First-principles data

Formula; Space group; System; Theory; Remark; Result
aqueous reaction of water with the AlN model cluster AlCl₂(H₂O)-NHAl(OH)₂(H₂O) that breaks the Al–N bond; -; 3 further explicit waters, in pure water, hydrolysis; ωB97M-V/SMD//B3LYP-D4; "this method missed its lab check; includes the metal's uptake of water; the metal may hold too few waters; forms with a further bridge, which can be much lower, were left out"; "complexation free energy at 25 °C (reactant complex minus separated reactants) -22.9 kJ/mol; transition-state Gibbs energy measured from the separated reactants, for breaking of the Al-N bond and transfer of H, 25 °C 39.3 kJ/mol; relative Gibbs energy of the post-reaction complex (25 °C, separated reactants as zero) -66.5 kJ/mol"
wurtzite GaN; P63mc; Ca on Ga's site next to Fe on Ga's site, charge +1, spin 5/2, about Cs symmetry; DD-PBE0 on HSE06 geometries; the ground state is unsure; "net unpaired spin on all calcium atoms combined 0.04 electrons; net unpaired spin on all iron atoms combined 3.52 electrons; net unpaired spin on all gallium atoms combined 0.10 electrons; net unpaired spin on all nitrogen atoms combined 1.34 electrons"
amorphous phase of Ru₄₅Al₃₀C₂₅; -; melt-quenched, atoms at rest; LDA + Kubo-Greenwood on PBEsol geometries; "the same calculation in r2SCAN missed its lab check on glasses; some light atoms bonded to each other; a learned potential made the glass"; residual electrical resistivity 262 μΩ·cm
amorphous In-Ga-Zn oxide (In:Ga:Zn = 2:1:3); -; "Zn atom (bonded to 4 O; 2.79 Å from the defect) at an O vacancy holding one H (charge -1; as H on metal; the missing O was bonded to 3 In and 1 Zn; nearest metals In at 2.0 Å, Zn at 2.4 Å, In at 2.4 Å, In at 2.5 Å and Zn at 2.9 Å)"; HSE06 on r2SCAN geometries; "such values missed their lab check; a learned potential made the glass; metals trap two of the electrons, and in HSE06 such forms are almost never as stable as charge +1; includes a lasting rearrangement of the glass"; C_Q (e²qQ/h) of ⁶⁷Zn 24.4 MHz
cubic Mo-Al compound Mo₃Al; Pm3̄n; argon interstitial migration, at the highest saddle for diffusion in three dimensions, Ar next to 1 Al and 4 Mo; DFT (r2SCAN); -; "Ar Bader charge -0.60 e; Ar Bader volume 13.0 Å³"
amorphous In-Ga oxide (In:Ga = 1:1); -; "O atom (bonded to 3 In and 1 Ga; 3.43 Å from the defect) at interstitial H (charge +1; as a hydroxyl; nearest metals Ga at 2.5 Å, In at 2.7 Å, In at 2.7 Å, Ga at 2.8 Å and In at 3.1 Å)"; LAK on r2SCAN geometries; "such values missed their lab check; a learned potential made the glass; the sign means little, as η is near 1"; C_Q (e²qQ/h) of ¹⁷O -2.09 MHz
silicon; -; substitutional gallium paired with substitutional tin (Ga_Si–Sn_Si), net spin 1 μB at charge 0 and 0 μB at charge -1; hybrid DFT (HSE06); "the pair isn't bound at some charges; from an extrapolated curve; such barriers missed their lab check, and real ones can be far lower"; "classical electron trapping barrier from configuration-coordinate potential energy curves, defect charge 0 before capture 0.81 eV; Marcus electron-capture barrier, q = 0 1.21 eV; Eb,p (classical, CC diagram, q = -1 before capture) 0.03 eV; Marcus-theory energy barrier to hole capture, initial charge -1 0.01 eV"
monoclinic (P21/c) HfO2 with Y on 6.25% of the cation sites and Ta on 6.25% of the cation sites; -; clamped to the polar phase's (001) plane at +2% biaxial strain, in its own lowest orientation, one quasi-random Hf28Y2Ta2O64 cell; DFT (LDA); not checked against measurements; relative energy (polar Pca2_1 film = 0) -75.0 meV per formula unit
Ag(C₃H₄N₂)(OH)(aq) + C₃H₃N₂⁻ = Ag(C₃H₃N₂)₂⁻ + H₂O; -; ligand, in any protonation state: pyrazole; ωB97M-V/SMD//B3LYP-D4 with no outer waters; "this method missed its lab check; the method's mean absolute error on like measurements is 9.3 log units"; "common logarithm of the equilibrium binding constant at 25 °C 9.9; standard free energy of reaction (ΔG°_r, 25 °C) -56.5 kJ/mol"
gaseous MnCp(CO)2(NH3)⁺; -; doublet, cation of: amminedicarbonyl(cyclopentadienyl)manganese; r2SCAN-D4//ωB97X-D3(BJ); -; Eel(sextet) − Eel(doublet) 1.53 eV
Ru(CO)₂ on Ru(0001) with 11.8 preadsorbed O atoms per nm²; -; 1.02 nm² cell; optB88-vdW//rev-vdW-DF2; "the same calculation in rev-vdW-DF2 missed its lab check on clean surfaces; a ligand is bound by another atom than usual"; change in E_ads with respect to the pristine surface (positive = less strongly bound) 1.13 eV
Al₂SiO₅ glass; -; reaction Al-O + HCl → Al-Cl + H-O of one molecule with one Al-O bond, at one 1.91 Å bond picked as typical, with the attacked Al bonded to 6 O, and the leaving O to 3 Al at angles of 95° and 164° to the bond; PBE0-D3(BJ) on r2SCAN+rVV10 geometries; "the same calculation in r2SCAN+rVV10 missed its lab check on reaction energies; a learned potential made the glass; other bonds change too; the search is unsure in glasses with a metal; the molecule falls apart with no barrier"; E(product) − E(empty glass) − E(free molecule) 0.78 eV
amorphous indium zinc oxide with an atomic In:Zn ratio of 2:1; -; "In atom (neighbours O at 2.06, 2.07, 2.13, 2.17 and 2.30 Å; nearest metal In at 3.19 Å; 2.55 Å from the defect) at interstitial H (charge +1; as a hydroxyl; nearest metals In at 2.6 Å, In at 2.6 Å, In at 2.9 Å, In at 3.4 Å and In at 3.5 Å)"; r2SCAN ΔSCF; "not checked against measurements; a learned potential made the glass; without the cell's charged background, about 0.2 eV higher per unit of positive charge"; ΔEB(In 3d) with respect to the pristine-film In average -0.15 eV
(101)-oriented SiO₂ in the alpha-cristobalite phase with 4.9 surface Cl atoms per nm²; -; etch step (*O)3SiCl + HCl(g) + H2O(g) → (*O)2SiCl2 + *OH + H2O(g) (HCl breaking the Si-O back bond, with H2O as the proton's relay), 1.63 nm² cell; r2SCAN+rVV10; -; "pre-reaction highest occupied energy level of the slab with respect to vacuum -8.57 eV; slab LUMO energy vs. vacuum before the reaction step -1.77 eV; dipole change Δμ per cell along the outward surface normal (TS minus starting surface) 0.20 e Å"
the reaction HCHO* → HCO* + H* on Ir(111) precovered with 1.9 (Cp) per nm²; -; 1.61 nm² cell; optB88-vdW//rev-vdW-DF2; "not checked against measurements; the layer has a lower arrangement that the search missed"; reaction energy with each species adsorbed separately -0.55 eV
orthorhombic nickel monosilicide; Pnma; oxygen interstitial migration, in the fastest direction, along [010], under 1 bar of O2, as if the solution stayed dilute and no compound formed; r2SCAN + harmonic transition-state theory; not checked against measurements; "log10 permeability in atoms/(m·s) at 100 °C 10.3; log10 permeability in atoms/(m·s) at 400 °C 13.5; log10 permeability in atoms/(m·s) at 800 °C 15.0"